Calculated properties

Compound; Symmetry; System; Functional; Remark; Result; experimental value
Sr4RuGaO8; Cmmm; neutral Sr interstitial, 28-atom cell, from the pure elements; rMS-RPBEl; "not the ground state; doubtful: it includes the strain energy of another functional's geometry"; formation energy 2.4 eV; -
CuS4Sn2; No. 141; -; PBEsol; -; density of states within about 0.4 eV of the Fermi energy 0.372 states/eV per atom; -
GeHfIr; No. 62; (100) facet, 6.5 Å film; HSE06; -; density of states within about 0.2 eV of the Fermi energy 0.315 states/eV per atom; -
N2SrTi; -; (100)-cut slab, about 10 Å thick, with Zr for the outermost Ti; HISS+SOC; -; valence band maximum below the vacuum level 3.6 eV; -
IrZn2Ge; P63/mmc; -; HSE06; doubtful: it includes the strain energy of another functional's geometry; ΔH_f -0.4 eV atom⁻¹; -
L12 MnPt3; -; -; HSE06; -; magnetization M 1.2 μ_B/atom; saturation moment per atom = 1.03 μB (Cu3Au type, 77 K)
MgAg2Zn; Fm-3m; Au substituting for Mg, 1 in 8; PBEsol+SOC; doubtful; ΔE_sub 0.7 eV; -
2H-vanadium diselenide; -; neutral H_i, 24-atom cell; r2SCAN+D3(BJ); -; max. displacement of host atoms 0.075 Å; -
Rh3W; No. 194; Sn_W, 16.7% Sn; r²SCAN; -; density of states within about 0.4 eV of the Fermi energy 0.681 states/eV per atom; -
AuLaSn; No. 186; -; SevenNet-l3i5 (machine-learned potential); -; average volume per atom 27 A^3/atom; -
In9Ir2Sr; No. 191; -; r²SCAN; -; "unit-cell edge length a 8.926 Å; unit cell dimension c 4.251 Å"; -
Ba3BiO9Rh2; No. 164; neutral v_Ba (site 2 of 2), 30-atom cell, from the pure elements; HSE06; doubtful: it includes the strain energy of another functional's geometry; formation energy 8.4 eV; -
MgZn4S4Te; R3m; (11-20) surface, 7.9 Å film; HISS; -; calculated E_g 3.3 eV; -
Ag2Br6Tc; -; Zn_Ag in a sheet, 1 in 8; MS-B86bl; doubtful: it includes the strain energy of another functional's geometry; ΔE_sub -1.3 eV; -
As4Ba2In2Sr; No. 12; -; LDA; doubtful: it includes the strain energy of another functional's geometry; ΔH_f -0.9 eV atom⁻¹; -
potassium cuprate(III); No. 63; (100) facet, 8.9 Å film; HSE06; -; "nearest-neighbor distance averaged over all atoms 2.007 Å; film thickness t from the outermost nuclear positions 6.719 Å; shortest interatomic distance 1.806 Å"; -